formula & space group & functional & average QTAIM atomic volume of Tl [Å^3] & average QTAIM atomic volume of La [Å^3] & average QTAIM atomic volume of Mg [Å^3] & average QTAIM atomic volume of Br [Å^3] \\
\hline
thallium lanthanum magnesium bromide (TlLaMgBr6) & P-31c, no. 163 & r2SCAN+rVV10 & 33.0 & 21.9 & 6.0 & 41.5 \\